DFT results

compound	case	method	minimum O-H distance between adsorbate O and surface H [Å]
OH adsorbed on diamond(100)-(2×1) with one H on each dimer atom	coverage 0.99 per nm², reacted: OH2 (with H from the surface, unbound)	r2SCAN+rVV10	0.98